compound, symmetry, case, functional, result
hexagonal CuNiMo, "P-6m2, #187", "(11-20) surface plane, 6.1 Å film", HISS, work function 4.9 eV
trigonal GaCu4Pd7, "P-3m1, #164", -, HSE06 hybrid DFT, calculated band gap 0.0 eV
monoclinic ordered Ge0.9Si0.1, "Cm, #8", "Sb dopant on a Ge site (Sb_Ge) (site 4 of 9), 1 in 45", r2SCAN meta-GGA, lattice constant a 13.32 Å; lattice constant b 4.015 Å; lattice constant c 9.832 Å; mean distance from the doped site to its 4 nearest neighbours 2.642 Å; change in volume per atom 1.566 %
trigonal Sn2TaS2Se4, "P3m1, #156", "neutral Se vacancy (V_Se) (site 2 of 4), 36-atom cell", r2SCAN+D3(BJ), mean outward shift of the defect site's first shell of neighbours -0.017 Å; largest shift of a host atom 0.659 Å